Simulation summary

Formula  System  Method  Remark  ¹⁷O QCC (C_Q) [MHz]  η (EFG)
reduced-density amorphous InGaZnO4 (ρ = 5.24 g cm⁻³)  O atom (bonded to 1 In, 1 Ga and 1 Zn; 2.97 Å from the defect) at an O vacancy holding one H (charge +1; as H on metal; the missing O was bonded to 1 In and 2 Zn; nearest metals In at 1.9 Å, Zn at 2.2 Å, Zn at 2.3 Å, Zn at 3.3 Å and In at 4.1 Å)  r2SCAN  such values missed their lab check; a learned potential made the glass; includes a lasting rearrangement of the glass  -4.93  0.70